First-principles data

DFT-r2SCAN run on unsaturated bond on a Ge atom bonded to three other Ge atoms, close to the interface of GeO2 on Ge(001), 0.8 Å into the Ge from interface 1 (remark: one site in one model; one charge is only metastable; the same calculation in HSE06 failed its lab check on Si and SiC) finished: Et − Ev (0/-1), Ge = -0.14 eV
DFT-r2SCAN run on V_O near the Al2O3/Ge(001) interface, 1.4 Å into the amorphous Al2O3 from interface 1, the upper (001) face of Ge against Al2O3, at a site bonded to 1 Al + 1 Ge (remark: one site in one model; one charge is only metastable; includes a wider rearrangement of the stack; the carrier is trapped on other atoms nearby; the same calculation in HSE06 missed its lab check) finished: Et − Ev (+1/0), Ge = -0.50 eV
HISS run on a Ge dangling bond (backed by two Ge and one O) near the interface of HfO2 on Ge(001), 0.3 Å into the Ge from interface 2, the lower (001) face of Ge against HfO2 (remark: one site in one model; one charge is only metastable; the same calculation in HSE06 failed its lab check on Si and SiC) finished: Et − Ev (+1/0), Ge = -0.14 eV